Simulation summary

* SiO2 on Si0.5Ge0.5(001) strained to Si, Si dangling bond (backed by two Si and one Ge, a model of the Pb1 centre) near the interface, 1.0 Å into the Si0.5Ge0.5 from interface 1, total charge 0, reaction: Si• + H2 → Si-H + H: HISS (remark: one path at one site in one model; the same calculation in HSE06 missed its lab check) initial-state energy relative to the isolated neutral dangling bond and gas-phase H₂ 0.12 eV, ETS relative to neutral DB + H₂(g) 1.32 eV, EFS relative to neutral DB + H₂(g) 1.15 eV, E(separated products) − E(separated reactants) 1.14 eV
* gaseous InCl2(OSiMe3), name: dichloro(trimethylsiloxo)indium: binary-encounter-Bethe (BEB) theory on Hartree-Fock orbitals with an ωB97M-V threshold (remark: not checked against measurements) maximum total ionisation cross section by electron impact 22.2 Å², electron impact energy at maximum σ_ion 76 eV
* SiMe3(NMe2) adsorbed on bare Ru(0001), coverage 0.99 per nm², intact: r²SCAN+rVV10 surface deformation energy 0.12 eV, distortion energy of the adsorbate, E_dist,ads 0.30 eV, interaction energy of the strained adsorbate and surface in the distortion/interaction analysis -1.86 eV, nonlocal dispersion contribution to the adsorption energy -0.79 eV
* monoclinic ZrO2 (P21/c), B migration by the interstitial mechanism, path: the lowest for long-range travel along one line, charge +3: HSE (remark: not checked against measurements) migration energy barrier 0.74 eV
* amorphous 1:1:2 indium-gallium-zinc oxide, Zn atom (bonded to 4 O; 2.41 Å from the defect) at interstitial H (charge -1; as a hydroxyl; nearest metals Zn at 2.3 Å, Zn at 2.4 Å, In at 2.5 Å, Ga at 2.6 Å and Ga at 2.8 Å): r²SCAN (remark: such values missed their lab check; a learned potential made the glass; it may ionize in a larger cell; metals trap two of the electrons, and in HSE06 such forms are almost never as stable as charge +1) ⁶⁷Zn quadrupolar coupling constant C_Q 17.8 MHz, quadrupole asymmetry parameter η 0.71
* gas-phase dissociative ionization e⁻ + CH2NHMe → CH2=NH + CH3⁺ + 2 e⁻, parent molecule: methylaminomethyl radical: PBE0-D3(BJ)//ωB97X-D3(BJ) (remark: not checked against measurements) 0 K thermochemical threshold energy 11.04 eV
* bare (1̄11) surface of monoclinic HfO₂, F atom (bonded to W; one of 4 alike) of intact adsorbed WF6, adsorbate coverage of 0.76 per nm²: r²SCAN+rVV10 (remark: at best metastable, as a reacted form is lower) r(F-W) 1.87 Å, z coordinate relative to the highest non-hydrogen atom of the slab without adsorbate 2.0 Å
* CH₃NH₂ adsorbed on Ru/Si-terminated CsCl-type RuSi(110): detailed balance with unit sticking on r²SCAN+rVV10//rev-vdW-DF2 (remark: the same calculation in rev-vdW-DF2 missed its lab check on binding energies) log₁₀ of the desorption rate coefficient in s⁻¹ at 200 °C 4.1, log₁₀ of the desorption rate coefficient in s⁻¹ at 300 °C 6.2, log₁₀ of the desorption rate coefficient in s⁻¹ at 400 °C 7.7
* rhombohedral BaTiO3 (R3m), C on Ba's site: HSE (remark: not converged with the cell's size) zero-phonon line for hole capture in charge state +1 3.45 eV, Franck–Condon relaxation energy on hole trapping by the +1 charge state 1.00 eV, mean energy of the phonons coupled to hole capture by a centre of charge +1 84 meV, lower-bound estimate of the Huang–Rhys parameter S for hole trapping in charge state +1 11.8, classical activation barrier to radiationless hole capture at a centre of charge +1 1.52 eV, emission peak energy for radiative hole capture in charge state +1 2.46 eV
* clean W(110) surface, reaction HfCp(NMe2)3 → Hf(C5H5)(NMe2)2* + NMe2* (HfCp(NMe2)3 = (cyclopentadienyl)tris(dimethylamido)hafnium) at a full inhibitor layer of methanesulfonic acid (bound by MeSO3H → CH3SO3* + ½ H2; 6.1 per nm²), cell footprint 1.48 nm²: optB88-vdW//r²SCAN+rVV10 (remark: not checked against measurements; a surface atom is drawn up, over an unknown barrier; from a constrained structure, not a true saddle; its electronic state is in doubt) transition-state energy relative to the separated reactants 6.89 eV, barrier height measured from the adsorbed state 7.91 eV, change in transition-state energy due to the inhibitor (inhibited − uninhibited, most favorable site on each) 9.13 eV
* Si₀.₅Ge₀.₅(100)(2×1) with one Cl per dimer atom, etch step Cl2(g) → Cl (near the surface, with no covalent bond to it) + Cl (on a further Si), with none of the surface's bonds parted (the first reaction of Cl2 near the Si-Si back bond of (*Si)SiCl3; once the site has reacted with 2 Cl2), simulation cell with a 1.22 nm² cross-section parallel to the surface: RPBE//r²SCAN+rVV10 (remark: r2SCAN+rVV10 missed its lab check on barriers; a higher saddle may lie on the way; a lower path may exist; another bond may react more easily; includes the strain of a crowded layer; one random arrangement of the alloy) barrier height measured from the adsorbed state 1.72 eV, transition-state energy relative to the separated reactants 1.85 eV, activation barrier in the reverse direction 0.15 eV, overall activation energy, taken as the largest climb from any state to a later one 1.85 eV
* V_O defect in amorphous In-Ga oxide, In/Ga = 1/5, EF at the CBM, referenced to ½O₂: HSE06 (relaxed in HSE06) (remark: a learned potential made the glass; not checked against measurements) SD of E_form over sites (charge state +2) 0.79 eV, SD of E_form over sites (charge state 0) 0.34 eV
* bare NiAl(110), surface Al atom (bonded to 6 Ni and 2 Al, and to N of the adsorbate; 0.4 Å above the adsorbate-free surface's top heavy atom; one of 2 alike) beside intact adsorbed Zr(NMe2)4, coverage 1.08 per nm²: RPBE ΔSCF on r²SCAN+rVV10 geometries (remark: its lab check passed, but had no case like this; its calibration, in a metal, may not carry over) Al 2p3/2 binding energy (referenced to the Fermi level, calibrated to one measured line) 72.67 eV
* Ta2NiSe5 (Cmcm), r2SCAN structure, axes a < b < c: HSE (remark: without dispersion, so weakly bound layers or chains may lie too far apart; its Fermi surface is small, so slight doping could change this greatly) ρλ along the a axis at constant λ 72.4 ×10⁻¹⁶ Ω m², product of bulk resistivity and electron mean free path for current along b, with constant mean free path 1130 ×10⁻¹⁶ Ω m², (ρ₀λ)_c, constant mean free path 705 ×10⁻¹⁶ Ω m², resistivity times electron mean free path (same λ for all states, from the directional mean of the conductivity) 186 ×10⁻¹⁶ Ω m²
* rearranged form of amorphous SiO2 with F, one impact of a neutral 25 eV Ar atom, incident along the normal, aimed at a point 0.1 Å from the middle of the widest gap between the top atoms, on a line that passes 1.84 Å from F 0.5 Å below the top and 1.56 Å from O 1.2 Å below the top, slab at 0 K: r²SCAN+rVV10 on r²SCAN geometries (remark: not checked against measurements; one trajectory, not a mean; a learned potential made the glass) lasting change in total energy on going from the undisturbed target and free incident particle to the relaxed target plus any departed particles at rest 4.90 eV
* excess hydrogen atom in a-Ti₃₇Al₂₇C₃₆, averaged over cells: r²SCAN on a learned potential's geometries (remark: a learned potential made the glass) mean hop length along the easiest endless path 1.5 Å